Crystal & Symmetry & Method & V/N [A^3/atom] \\
\hline
Ba$_2$SnF$_8$ & C2/m, monoclinic & r2SCAN meta-GGA & 18.4 \\
Sr$_2$MgAlN$_3$ & P2$_1$, monoclinic & r2SCAN meta-GGA & 14.9 \\